Computed values

## Hf₂NbPd (space group P4/mmm, no. 123)
r²SCAN results
shortest Hf–Pd distance: 2.89 Å
shortest Hf–Nb distance: 2.91 Å